Calculated properties

We ran HSE06 on Rb2SrCl4 (rubidium strontium chloride) (C2) and found that its calculated min. direct gap is 6.21 eV.

When the (001) surface plane of CaLaMg2Si2 (calcium lanthanum magnesium silicide) (P4mm) is calculated with r2SCAN, the surface energy γ is 0.7 J/m^2.

When the (11-1) AsLiO3 surface (C2/c) is calculated with r2SCAN+rVV10, the surface energy γ is 0.9 J/m^2.

We ran r2SCAN on La3Mg3Ni2Al intermetallic (P-62m) and found that its density is 4.99 g/cc, its decomposition energy (negative if stable) is 87 meV/atom, its E_coh per atom is 3.53 eV atom⁻¹ and its electronic density of states at the Fermi level N(EF) is 0.57 per eV per atom.